DFT results

* TiV2NbO8 (space group Pmmm): SevenNet-l3i5 (machine-learned potential) highest Gamma-point phonon wavenumber of the calculated cell 711.1 cm^-1